Calculated properties

Calculations on a slab model of the tetragonal HfO₂ (112) surface (P42/nmc, free-standing, 8 cation layers) (indices based on a 3.6 × 3.6 × 5.2 Å unit cell, Cl substituted for 1 O per 36 Å² on each face, 2 Cl per O removed) with r2SCAN on r2SCAN+rVV10 geometries (remark: not checked against measurements) yield a parent bulk phase energy with the monoclinic (P21/c) bulk set to zero of 147.5 meV per cation.
Calculations on a Pca2_1 ZrO₂ (001) slab in vacuum (6 cation layers) (polar axis c, with 1 × (O added as a peroxide) on each face per 27 Å² cell, faces named by its polarization as cut) with HSE06 on r2SCAN+rVV10 geometries (remark: not checked against measurements) yield a parent bulk phase energy with the monoclinic (P21/c) bulk set to zero of 62.7 meV per cation.
With one-shot HSE06 on r2SCAN+rVV10 orbitals and geometries, we obtain for a free-standing (100) film of 8 cation layers cut from tetragonal (P42/nmc) Hf0.5Zr0.5O2 (indexed on a 3.6 × 3.6 × 5.2 Å cell, Hf and Zr in alternate planes, with 3 × (O replaced by NH) on each face per 37 Å² cell) (remark: not checked against measurements) a parent bulk phase energy with the monoclinic (P21/c) bulk set to zero of 125.5 meV per cation.